DFT-r2SCAN gives an O atom (bonded to 1 In and 2 Ga; to 1 In, 2 Ga and 1 Zn without the defect; 2.70 Å from the defect) at interstitial H (charge +1; as a hydroxyl; nearest metals Ga at 2.3 Å, Ga at 2.6 Å, In at 2.7 Å, Ga at 2.9 Å and Ga at 3.1 Å) in amorphous InGaZnO4 of low density (4.75 g/cm³) (remark: not checked against measurements; a learned potential made the glass; includes a lasting rearrangement of the glass; without the cell's charged background, about 0.2 eV higher per unit of positive charge; with the core hole its sign may differ) an O 1s BE shift (initial state only) vs. mean O BE of the defect-free film of 0.30 eV and an initial-state O 1s core-level binding energy shift relative to the same atom in the defect-free structure of 0.36 eV.